Computed values

Pb4Se3Te (Cmmm) was studied in DFT-HSE06, where its calculated lowest direct band-gap energy E_dir equals 0.659 eV.